DFT results

tetragonal BaTiO3 (P4mm) | GGA-PBE | relative energy E_rel (reference: Amm2 structure): 2.46 meV atom⁻¹